W2S3Se (R3m), R3m order with 20% unlike pairs by rVV10 => formation enthalpy -0.8 eV/atom